{"compound": "MnPdNi₅", "space_group": "Imm2, orthorhombic", "method": "PBEsol", "density ρ [g/cm3]": 9.459, "nearest-neighbor distance averaged over all atoms [angstrom]": 2.451, "unit cell dimension a [angstrom]": 2.584, "length of lattice vector b [angstrom]": 3.443, "cell length c [angstrom]": 17.95, "average distance from the Mn site to its 12 nearest neighbors [angstrom]": 2.578}